Calculated properties

- methylated a-SiO₂ slab modeling SiOCH, bearing 2.8 Si-CH₃ groups and 1.4 OH groups per nm², reaction Ru(dmbd)(CO)3 → Ru(dmbd)(CO)2* + CO (Ru(dmbd)(CO)3 = tricarbonyl(2,3-dimethylbutadiene)ruthenium) at a full inhibitor layer of (dimethylamino)trimethylsilane (bound by SiMe3(NMe2) + H* → SiC3H9* + C2H7N; 0.7 per nm²), 1.45 nm² slab cell, gas phase at 10 Pa: transition-state theory on rev-vdW-DF2//r2SCAN+rVV10 (remark: not checked against measurements; a product has no bond to the surface, and might desorb; from a constrained structure, not a true saddle; one patch of a glass that a learned potential made; the slab may have a lower form; with estimated vibrations) log10 of the net rate per site in s⁻¹, ignoring competing reactions (150 °C) -19.2, log10 of the net rate per site in s⁻¹, ignoring competing reactions (250 °C) -15.9, log10 of the net rate per site in s⁻¹, ignoring competing reactions (350 °C) -13.6
- amorphous Al2O3 with 7.2 OH per nm², reaction SiH3(nBu) → SiH2(nBu)* + H* (SiH3(nBu) = butylsilane), 1.11 nm² cell, gas at 10 Pa: transition-state theory on r2SCAN+rVV10 (remark: this method missed its lab check on sticking probabilities; includes a surface proton's move; one patch of a glass that a learned potential made; the product can fall back, so it assumes a further step that takes 1 s; the product is barely a minimum; the slab has a lower form; with estimated vibrations) log10 of the net rate per site in s⁻¹, ignoring competing reactions (150 °C) -18.1, log10 of the net rate per site in s⁻¹, ignoring competing reactions (250 °C) -17.6, log10 of the net rate per site in s⁻¹, ignoring competing reactions (350 °C) -17.3, log10 of the net rate per site in s⁻¹, ignoring competing reactions (450 °C) -17.1